DFT results

At the DFT (r2SCAN) level, rocksalt holmium monoxide shows a volume of 13 Å³ per atom.

At the DFT (r2SCAN) level, Lu$_2$NbO$_5$(OH) (space group P-1) (ISPIN = 1) shows a volume of 12 Å³ per atom.

At the DFT (r2SCAN) level, CaLuIr3Al (space group P-6m2) shows a volume of 17 Å³ per atom.

According to DFT (r2SCAN), LaCo$_3$B$_2$ (space group P6/mmm) (ISPIN = 1) has a volume of 11 Å³ per atom.

At the r²SCAN+U level, ordered W$_{0.5}$Mo$_{0.5}$O$_3$ (space group Pca2$_1$) shows a volume of 13 Å³ per atom.

According to DFT (r2SCAN), TaAuZn (space group F-43m) has a volume of 18 Å³ per atom.

According to r²SCAN+rVV10, rhombohedral lead scandium tantalate has a volume of 13 Å³ per atom.

At the DFT (r2SCAN) level, Mn$_2$CuH$_4$ (space group Fd-3m) shows a volume of 7 Å³ per atom.